1. C6H7N5O4S (P-1, #2): r2SCAN+rVV10 nearest neighbours (O–S) 1.45 Å
2. CsSnBrF2 (Cm, #8): r2SCAN+rVV10 electron mass (at 17° from a) 0.49 m_e, electron mass (along b) 0.60 m_e, electron mass (at 17° from the normal to the ab plane) 1.4 m_e
3. Ba2CuAs2 (barium copper arsenide) (C2/m, #12): r2SCAN+rVV10 permittivity at 633 nm (ε1) 12, permittivity at 633 nm (ε2) 12
4. Sr2ScTaO6 (strontium scandium tantalum oxide) (Fm-3m, #225): DFT (r2SCAN) elastic constant (C11) 338 GPa, elastic constant (C12) 84.5 GPa, elastic constant (C44) 91.3 GPa